reaction Ru(EtCp)* → Ru* + (EtCp)* on Ru(10-15) / RPBE//rev-vdW-DF2 / activation barrier from the adsorbed reactant: 1.28 eV
CH$_3$N(CH)CH$_2$* → CH$_3$N(CH)CH* + H* on Mo(110) / rev-vdW-DF2 (remark: this method missed its lab check) / activation barrier from the adsorbed reactant: 0.49 eV
dissociation of adsorbed CH₂CHC(O)CHCHC into adsorbed CH₂CHC(O)CHCC and H on Rh(211) / RPBE//rev-vdW-DF2 / activation barrier from the adsorbed reactant: 0.69 eV